| formula | case | method | remark | result |
|---|---|---|---|---|
| MoSi$_2$(110) surface step SiCl$_2$F(a) → SiClF(a) + Cl(a) (tetragonal phase, Mo/Si-terminated) | - | harmonic transition-state theory on optB88-vdW//rev-vdW-DF2 | the same calculation in rev-vdW-DF2 missed its lab check on barriers | log10 k$_f$(200 °C) in s⁻¹ 12.9; log10 k$_f$(300 °C) in s⁻¹ 13.0; log10 k$_f$(400 °C) in s⁻¹ 13.0; log10 k$_b$ (s⁻¹ per site, unit coverages) at 300 °C 11.8 |
| dissociation of adsorbed CH$_3$CH$_2$OH into CH$_3$CHOH* and H* on Ru(0001) bearing 1.3 hexafluoroacetylacetonate per nm² | 1.59 nm² cell, hfac: hexafluoroacetylacetonate | harmonic transition-state theory on rev-vdW-DF2 | this method missed its lab check on clean surfaces' barriers | log10 k$_f$(200 °C) in s⁻¹ 5.0; log10 k$_f$(300 °C) in s⁻¹ 6.3; log10 k$_f$(400 °C) in s⁻¹ 7.3; log10 k$_b$ (s⁻¹ per site, unit coverages) at 300 °C 6.4 |
| elementary step CH$_3$OH* → CH$_2$OH* + H* on CO-covered Rh(211) with 9.4 preadsorbed CO per nm² | 1.07 nm² cell | harmonic transition-state theory on optB88-vdW//rev-vdW-DF2 | the same calculation in rev-vdW-DF2 missed its lab check on clean surfaces' barriers; the barrier may be far too high, as the path may not begin at the reactant's lowest pose | log10 k$_f$(200 °C) in s⁻¹ 3.4; log10 k$_f$(300 °C) in s⁻¹ 5.2; log10 k$_f$(400 °C) in s⁻¹ 6.4; log10 k$_b$ (s⁻¹ per site, unit coverages) at 300 °C 12.1 |
| dissociation of adsorbed cyclo[C(CH$_2$)CCCHCH(O)] into cyclo[C(CH)CCCHCH(O)]* and H* on Ir(100) | - | harmonic transition-state theory on RPBE//rev-vdW-DF2 | - | log10 k$_f$(200 °C) in s⁻¹ 3.6; log10 k$_f$(300 °C) in s⁻¹ 5.3; log10 k$_f$(400 °C) in s⁻¹ 6.5; log10 k$_b$ (s⁻¹ per site, unit coverages) at 300 °C 7.8 |
| the reaction AlH(CH3)2Cl* + RuCl(CO)3* → Al(CH3)2Cl* + RuHCl(CO)3* on Al/Ru-terminated RuAl(110) | - | harmonic transition-state theory on optB88-vdW//rev-vdW-DF2 | the same calculation in rev-vdW-DF2 missed its lab check on barriers; the path's real top is probably higher; only an estimate, as no saddle converged | lg(k$_f$/s⁻¹) at 200 °C, site-normalised, unit coverages -2.7; lg(k$_f$/s⁻¹) at 300 °C, site-normalised, unit coverages 0.2; lg(k$_f$/s⁻¹) at 400 °C, site-normalised, unit coverages 2.3; log10 k$_b$ (s⁻¹ per site, unit coverages) at 300 °C 0.5 |
| decomposition of surface-bound CH$_3$CH$_2$I to surface-bound CH$_3$CHI and H on Mo(110) with 10.7 coadsorbed F atoms per nm² | 1.12 nm² cell | harmonic transition-state theory on r²SCAN+rVV10//rev-vdW-DF2 | the same calculation in rev-vdW-DF2 missed its lab check on clean surfaces' barriers; the layer has a lower arrangement that the search missed; the layer rearranges into a higher form than its reference, and a lower one may exist | log10 k$_f$(200 °C) in s⁻¹ 0.4; log10 k$_f$(300 °C) in s⁻¹ 2.4; log10 k$_f$(400 °C) in s⁻¹ 3.9 |